Computed values

Crystal  Case  Functional  Remark  Result
gaseous HfCl2(OMe)  name: dichloro(methoxo)hafnium  ωB97M-V//ωB97X-D3(BJ)  -  energy change on structural relaxation of the cation after vertical ionization -0.26 eV; energy change of the anion on relaxation from the neutral geometry -0.03 eV
gas-phase dissociative electron attachment e⁻ + RuCpH(CO) → RuH(CO)⁻ + Cp  -  r²SCAN-D4//ωB97X-D3(BJ)  not checked against measurements; a ground state's spin is unsure  thermochemical threshold E<sub>th</sub>(0 K) 2.96 eV
a-InGaZnO (In:Ga:Zn = 1:3:2)  O atom (bonded to 3 Zn; to 1 Ga and 3 Zn without the defect; 2.33 Å from the defect) at an O vacancy (charge +2; the missing O was bonded to 1 Ga and 2 Zn; nearest metals Zn at 2.4 Å, Zn at 2.6 Å, Ga at 2.8 Å, Ga at 3.4 Å and Ga at 3.4 Å)  DFT-r2SCAN  not checked against measurements; a learned potential made the glass; without the cell's charged background, about 0.2 eV higher per unit of positive charge; with the core hole its sign may differ  O 1s binding energy shift in the initial-state approximation, relative to the O mean in the pristine film -0.53 eV; defect-induced initial-state shift in the O 1s binding energy of the same atom -0.11 eV
the Σ3 (111)[1-10] symmetric tilt grain boundary in CsCl-type NiAl  -  DFT-r2SCAN  -  distance from the center of the largest interstitial hole to the nearest nucleus 1.94 Å
Si(100)-p(2×2) (clean, buckled dimers)  P atom (bonded to 2 Si of the surface) of reacted PCl3 (split into P (on Si) and 3 × Cl (on Si)), coverage 0.85 per nm²  HSE06 ΔSCF on r²SCAN+rVV10 geometries  its lab check passed, but had no case like this; other products may be lower  P 2p3/2 BE (vs. E<sub>vac</sub> of the adsorbate-free surface, one-point calibration to experiment) 133.05 eV
gas-phase reaction Pd(PMe3)2 → Pd(PMe3) + PMe3  -  PBE0-D3(BJ)  -  Pd-P bond length to the leaving ligand in the reactant 2.260 Å; sum of Wiberg-Mayer bond orders to the leaving ligand 0.55; relaxed force constant of the breaking bond 147 N/m; Bader charge of the leaving ligand in the reactant 0.18 e; electronic dissociation energy to frozen fragments 173 kJ mol⁻¹
surface reaction Ta(C<sub>2</sub>H<sub>4</sub>)F<sub>4</sub>_ads → TaF<sub>4</sub>_ads + C<sub>2</sub>H<sub>4</sub>_ads on Al<sub>3</sub>Ta(110), Al termination  -  rev-vdW-DF2  this method missed its lab check  activation barrier relative to the adsorbed reactant 0.91 eV
SiH2(NHtBu)2 adsorbed on Mo(110), with half a layer of O in threefold hollows (2×1)  coverage 0.55 per nm², intact  r²SCAN+rVV10  at best metastable, as a reacted form is lower in r2SCAN+rVV10  slab deformation energy 0.14 eV; distortion energy of the adsorbate, E<sub>dist</sub>,ads 0.52 eV; adsorbate-surface interaction energy E<sub>int</sub> at the adsorbed geometry -2.26 eV; E<sub>c</sub>^nl contribution to E<sub>ads</sub> -0.88 eV
polar orthorhombic (Pca21) ZrO2 with Gd on 6.25% of the cation sites, Si on 3.12% of the cation sites and compensating vacancies on 1.56% of the O sites  stress-free, one quasi-random Zr29Gd2SiO63 cell  DFT-r2SCAN  -  direction-averaged clamped-strain static permittivity 28.0; ε<sub>aa</sub>(0) at fixed strain, a being the long axis 22.1; clamped static relative permittivity along b 29.0; low-frequency dielectric constant along [001], the polar axis, at constant strain 33.0
amorphous InGaZnO4 of low density (5.24 g/cm³)  O atom (neighbours Ga at 1.86 Å (which has 3 O), Zn at 1.87 Å (4 O), In at 2.06 Å (6 O); 2.84 Å from the defect) at an O vacancy (charge 0; the missing O was bonded to 1 In, 1 Ga and 1 Zn; nearest metals Ga at 1.4 Å, Zn at 1.8 Å, In at 2.2 Å, Zn at 3.0 Å and In at 3.5 Å)  DFT-r2SCAN  not checked against measurements; a learned potential made the glass; with the core hole its sign may differ  O 1s binding energy shift in the initial-state approximation, relative to the O mean in the pristine film -0.42 eV; defect-induced initial-state shift in the O 1s binding energy of the same atom -0.25 eV
Cl* on N-precovered, Si-terminated tetragonal MoSi<sub>2</sub>(112) (9.7 N/nm²)  1.24 nm² cell  rev-vdW-DF2  this method missed its lab check on clean surfaces; the surface itself rearranges; the layer has a lower arrangement that the search missed; may include a further rebuilding of the surface  energy of adsorption (negative = exothermic) -4.13 eV; E<sub>ads</sub> − E<sub>ads</sub>(clean surface), positive if weaker -0.35 eV
Y,Ga-codoped polar orthorhombic (Pca2_1) ZrO<sub>2</sub> with Y on 3.12% and Ga on 3.12% of the cation sites and compensating vacancies on 1.56% of the O sites  stress-free, one quasi-random Zr30YGaO63 cell  DFT (LDA)  not checked against measurements  calculated band-gap energy (counting any defect levels) 3.5 eV
W(110) (clean surface)  reaction Mo(NMe2)4 → Mo(NMe2)3* + NMe2* (Mo(NMe2)4 = tetrakis(dimethylamido)molybdenum) at a full inhibitor layer of acetic acid (bound by AcOH → C2H3O2* + ½ H2; 7.4 per nm²), less one molecule per cell,, 1.48 nm² cell  rev-vdW-DF2//r²SCAN+rVV10  not checked against measurements; from a constrained structure, not a true saddle; the inhibitors move aside, over an unknown barrier  transition-state energy referenced to the reactants at infinite separation 4.03 eV; activation barrier from the adsorbed state 4.41 eV; transition-state destabilization by the inhibitor (positive if raised), inhibited minus uninhibited surface at their respective best sites 8.26 eV
homoepitaxial Ir adatom on Ir(111)  -  transition-state theory on r²SCAN+rVV10  this method missed its lab check on barriers  jump rate per path along the easiest diffusion direction at 25 °C 2.7e+06 s⁻¹; jump rate per path along the easiest diffusion direction at 100 °C 4.2e+07 s⁻¹; jump rate per path along the easiest diffusion direction at 250 °C 9.7e+08 s⁻¹; jump rate per path along the easiest diffusion direction at 400 °C 5.5e+09 s⁻¹
reaction H2O* + O* → 2 OH* on Si-terminated C49-TiSi2(021) (axes a < c < b)  -  optB88-vdW//rev-vdW-DF2  not checked against measurements  Δ<sub>r</sub>E for separately adsorbed species -0.90 eV
O-site F in amorphous In-Zn mixed oxide ([In]:[Zn] = 1:2)  at an O site originally bonded to Zn at 1.95 Å, Zn at 1.98 Å, In at 2.17 Å, In at 2.28 Å  DFT-HSE06  a learned potential made the glass; not checked against measurements; one site in one model  transition level ε(+/-) measured down from the CBM -1.25 eV
clean, distorted cubic TaN(100) surface  surface Ta atom (bonded to 5 N, and to O and N of the adsorbate; 0.2 Å below the adsorbate-free surface's top heavy atom) beside intact adsorbed N2O, coverage 0.65 per nm²  r²SCAN ΔSCF on r²SCAN+rVV10 geometries  its lab check passed, but had no case like this; the thin slab distorts; the surface is metastable, as it has a lower form; the slab is probably too thin, so it may be 0.4 eV off; at best metastable, as a reacted form is lower  Ta 4f7/2 binding energy shift relative to the substrate peak 0.67 eV; Ta 4f7/2 BE shift from the substrate line (initial-state part only) 0.51 eV; final-state (screening) contribution to the Ta 4f7/2 binding energy shift from the substrate line 0.16 eV
low quartz (SiO<sub>2</sub>)  Be dopant on a Si site, charge -1, spin 1/2, about C1 symmetry, nucleus: Si with 4 O at 1.61 to 1.63 Å, 3.51 Å from the atom with the most spin  PBEsol on HSE06 geometries  the isotropic part lacks core polarization  isotropic hyperfine constant a(²⁹Si) 14.2 MHz; ²⁹Si anisotropic HFCC A<sub>aniso</sub> (A∥ = A<sub>iso</sub> + 2A_aniso) -1.49 MHz
freestanding (-111)-oriented monoclinic ZrO<sub>2</sub> (P21/c) thin film with a thickness of 5 cation layers  with 4 × (O replaced by 2 F) on each face per 44 Å² cell  r²SCAN+rVV10  not checked against measurements; the k-mesh can miss a band edge  mean ionization potential (IP) of the top and bottom surfaces 9.80 eV; electron affinity averaged over both surfaces 5.50 eV; calculated band-gap energy (counting any surface states) 4.3 eV
one Sb atom on a perfect, vacancy-free 1T-PtSe<sub>2</sub> ML sheet (freestanding)  -  rev-vdW-DF2 on r²SCAN+rVV10 geometries  the same calculation in r2SCAN+rVV10 missed its lab check; may not be converged  penetration transition-state energy vs. free atom 0.65 eV
amorphous oxide of In and Ga in the atomic ratio 1:1  In atom (bonded to 5 O; to 6 O without the defect; 2.03 Å from the defect) at an O vacancy (charge 0; the missing O was bonded to 2 In and 1 Ga; nearest metals Ga at 1.7 Å, In at 1.9 Å, In at 2.0 Å, Ga at 3.7 Å and In at 3.7 Å)  HSE06 on r²SCAN geometries  such values missed their lab check, which had only other elements; a learned potential made the glass; the structure isn't a minimum in HSE06  nuclear quadrupole interaction constant C_Q(¹¹⁵In) 69 MHz
interstitial O in amorphous In-Ga-Zn oxide (In:Ga:Zn = 5:1:6)  at a site where it rests at charge 0 as a peroxide ion, with O bonded to In at 2.20 Å, In at 2.28 Å, In at 2.55 Å, and O bonded to In at 2.23 Å, In at 2.28 Å, Zn at 2.40 Å  DD-PBE0  a learned potential made the glass; not checked against measurements, and a related check on crystals missed; a single hole may be bound too weakly; one site in one model; includes a lasting rearrangement of the glass  correlation energy U -1.50 eV
a shorted capacitor of tetragonal (P4mm) BaTiO3 (001) between Co-ended CoAl(001) electrodes  17 cation planes thick, ending in TiO2, CsCl-type CoAl strained to fit the film, abrupt single-domain model, planes counted from the interface that the polarization points away from  r²SCAN+rVV10  not checked against measurements  DOS(E<sub>F</sub>) of cation plane 7 0.00015 per eV per cation; DOS(E<sub>F</sub>) of cation plane 8 2.8e-06 per eV per cation; DOS(E<sub>F</sub>) of cation plane 9 0.00015 per eV per cation; DOS(E<sub>F</sub>) of cation plane 10 7.8e-06 per eV per cation; DOS(E<sub>F</sub>) of cation plane 11 0.00097 per eV per cation; DOS(E<sub>F</sub>) of cation plane 12 5.8e-05 per eV per cation
pristine (-111) facet of monoclinic-phase HfO<sub>2</sub>  ordered monolayer of the phosphonic acid C2H7O3P (R-PO(OH)2 → RPO3H* + H*, R = ethyl, H* on a surface anion), 2.29 molecules per nm², 1 per cell  rev-vdW-DF2  not checked against measurements; protons moved, so the layer isn't quite the equation's product  reaction energy per molecule relative to the uncoated surface and gas-phase molecules (negative = favorable) -3.75 eV; monolayer formation energy per unit area from the uncoated surface and the gas (negative if favourable) -8.6 eV/nm²